DFT results

interface of InAs with In0.1875Al0.8125As0.5Sb0.5 on a (001) In0.75Al0.25As substrate / HSE06 + SOC / valence band offset ΔEv (positive if lower in In0.1875Al0.8125As0.5Sb0.5): 0.0533 eV / calculated band gap of InAs: 0.316 eV
two-layer AlSe slab / r2SCAN+rVV10 / out-of-plane interlayer force constant per unit area: 39.6 GPa/nm / interlayer shear force constant per unit area: 10.2 GPa/nm / interlayer gap between outermost atomic planes: 3.37 Å
SiH on In2Se3-oct / r2SCAN+rVV10 with HSE06 band edges (remark: unreliable, as it has next to no gap; this method failed a lab check: barrier for holes) / valence band offset ΔEv (positive if lower in SiH): -1.17 eV
F-43m GaAs(110) on R-3m B(11-20) / r2SCAN+rVV10 with HSE06 band edges / valence band offset ΔEv (positive if lower in B): -0.862 eV / conduction band offset ΔEc (positive if lower in B): -1.61 eV